With MACE-MPA-0 (machine-learned potential), we obtain for NaRb2N (C2) (remark: doubtful) a lowest optical phonon frequency at Γ (imaginary shown as negative) of 45.26 cm^-1.
Calculations on iodine(I) bromide (Cmcm) (lattice fixed to that of ICl) with r2SCAN+D3(BJ) yield a lowest optical phonon frequency at Γ (imaginary shown as negative) of 45.37 cm^-1.
With HSE03, we obtain for AlCuTi<sub>2</sub> (P4/mmm) a lowest optical phonon frequency at Γ (imaginary shown as negative) of 146.2 cm^-1.
Calculations on Ba<sub>2</sub>CN<sub>2</sub>BrI (Cm) (6 GPa) with r²SCAN yield a lowest optical phonon frequency at Γ (imaginary shown as negative) of 63.56 cm^-1, an ε<sub>∞</sub> (isotropic average) of 3.703 and a static refractive index n(0) averaged over directions of 1.924.